Computed values

| Compound | Symmetry | Theory | Result | experiment |
|---|---|---|---|---|
| CsPt2Se3 | #166 | r2SCAN+rVV10 | ρ_calc 7.55 g/cc; decomposition energy ΔEd (compound minus competing phases) -33 meV/atom; atomisation energy per atom 4.28 eV per atom | - |
| Cs2H2S3O11 | #5 | r2SCAN+rVV10 | ρ_calc 3.04 g/cc; decomposition energy ΔEd (compound minus competing phases) 32 meV/atom; atomisation energy per atom 4.19 eV per atom | - |
| ZrB | Pmmm | PBE | ρ_calc 6.28 g/cc; decomposition energy ΔEd (compound minus competing phases) 46 meV/atom; atomisation energy per atom 6.94 eV per atom; density of states at the Fermi energy 0.43 per eV per atom | ZrB (cubic, Fm-3m): density = 6.48 g/cm³ (theoretical density) |
| Ba2Zn | I4/mmm | r²SCAN | ρ_calc 4.30 g/cc; atomisation energy per atom 2.00 eV per atom; density of states at the Fermi energy 1.08 per eV per atom | - |
| YSc6NI12 | #148 | r2SCAN+rVV10 | ρ_calc 5.00 g/cc; atomisation energy per atom 4.00 eV per atom | - |
| NaFeAlH6 | F-43m | PBE | ρ_calc 2.94 g/cc; atomisation energy per atom 2.63 eV per atom | - |
| Cs6Rb3GdTe6 | P1 | PBE | ρ_calc 3.38 g/cc; decomposition energy ΔEd (compound minus competing phases) 44 meV/atom; atomisation energy per atom 2.63 eV per atom | - |
| Sr3La2Hf3O12 | P1 | r2SCAN+rVV10 | ρ_calc 7.30 g/cc; decomposition energy ΔEd (compound minus competing phases) 67 meV/atom; atomisation energy per atom 7.08 eV per atom | - |
| B3 magnesium telluride | - | PBEsol | ρ_calc 3.78 g/cc | MgTe (wurtzite, P63mc): density = 3.85 g/cm³ |
| Li2DyVO4 | Cmmm | r²SCAN | ρ_calc 6.06 g/cc | - |
| B2O3 | Cc | r²SCAN | ρ_calc 1.99 g/cc; decomposition energy ΔEd (compound minus competing phases) 24 meV/atom; atomisation energy per atom 6.70 eV per atom | B2O3 (amorphous, vitreous): density = 1.81 g/cm³; B2O3 (phase not stated): cohesive energy = 3145.7 kJ/mol (298.15 K, enthalpy of atomisation at 298 K) |
| Cs6Cr5S8 | #107 | r²SCAN | ρ_calc 3.78 g/cc; decomposition energy ΔEd (compound minus competing phases) 30 meV/atom; atomisation energy per atom 3.48 eV per atom | - |
| RbAgSiP2 | #69 | r²SCAN | ρ_calc 3.38 g/cc; atomisation energy per atom 3.34 eV per atom | - |
| CuF3 (copper(III) fluoride) | #182 | PBE | ρ_calc 4.46 g/cc; decomposition energy ΔEd (compound minus competing phases) 28 meV/atom; atomisation energy per atom 3.08 eV per atom | - |
| Ti2Pd4Ge3 | #38 | PBE | ρ_calc 8.60 g/cc; decomposition energy ΔEd (compound minus competing phases) 86 meV/atom; atomisation energy per atom 4.63 eV per atom; density of states at the Fermi energy 0.97 per eV per atom | - |
| Ce5AsTe2F8 | #160 | r2SCAN+U | ρ_calc 6.43 g/cc; decomposition energy ΔEd (compound minus competing phases) -64 meV/atom | - |
| InSnGeTe | #164 | r2SCAN+rVV10 | ρ_calc 5.60 g/cc; decomposition energy ΔEd (compound minus competing phases) 13 meV/atom; atomisation energy per atom 3.38 eV per atom | - |
| Rb2TaBr4F2 | C2/m | r2SCAN+rVV10 | ρ_calc 4.57 g/cc; decomposition energy ΔEd (compound minus competing phases) 16 meV/atom; atomisation energy per atom 4.11 eV per atom | - |
| SmMgSn | P4/nmm | r²SCAN | ρ_calc 6.14 g/cc; density of states at the Fermi energy 0.589 per eV per atom | - |
| Mn2TlAsTe | #107 | r²SCAN | ρ_calc 6.50 g/cc; atomisation energy per atom 3.18 eV per atom | - |
| Fe2O3 (ferric oxide) | #2 | r2SCAN+U | ρ_calc 4.85 g/cc | Fe2O3 (hematite, R-3c): density = 5.2 g/cm³ (293 K) |
| EuCO3 (europium(II) carbonate) | #59 | r²SCAN | ρ_calc 6.13 g/cc; decomposition energy ΔEd (compound minus competing phases) 86 meV/atom; atomisation energy per atom 5.97 eV per atom | - |
| SiPN3 | #9 | r2SCAN+rVV10 | ρ_calc 3.02 g/cc; decomposition energy ΔEd (compound minus competing phases) 6 meV/atom; atomisation energy per atom 5.42 eV per atom | - |
| LaScO3 | R3c | r²SCAN | ρ_calc 5.77 g/cc; decomposition energy ΔEd (compound minus competing phases) 21 meV/atom; atomisation energy per atom 7.11 eV per atom | LaScO3 (perovskite, Pnma): density = 5.786 g/cm³ (from unit-cell volume) |